DFT results

Ag in place of one Ti atom 1.8 Å below the Si-terminated C54-TiSi2(111) surface, axes a < b < c, Ag relaxes off the site by RPBE on rescaled rev-vdW-DF2 geometries (remark: the same calculation in rev-vdW-DF2 missed its lab check on pure metals; the clean surface is partly reconstructed) => substitutional energy of Ag at the Ti site (μ_Ag and μ_Ti from the pure solids) 2.23 eV, seg. energy (ref. like site at depth 4.7 Å, negative favors this site) -1.18 eV
SiO$_2$ glass, reaction Si-O + NH3 → Si-NH2 + H-O of one molecule with one Si-O bond, one bond selected for low TS and product energies, r = 1.65 Å, CN(attacked Si) = 4 O, CN(leaving O) = 2 Si, angle at the leaving atom 157° by transition-state theory on r2SCAN+rVV10 (remark: not checked against measurements; a learned potential made the glass; no tunnelling or back reaction) => log10 prefactor (s⁻¹, incl. ZPE term, 25 °C) 13.9, intrinsic rate constant at 400 °C with the molecule in place at the bond (log10 of the value in s⁻¹) 9.4, lg r at 400 °C (reaction frequency r per bond in s⁻¹, gas uptake equilibrated at 1 bar) 2.4, log10 prefactor (s⁻¹, incl. ZPE term, 400 °C) 13.4, intrinsic rate constant at 900 °C with the molecule in place at the bond (log10 of the value in s⁻¹) 11.0, lg r at 900 °C (reaction frequency r per bond in s⁻¹, gas uptake equilibrated at 1 bar) 3.5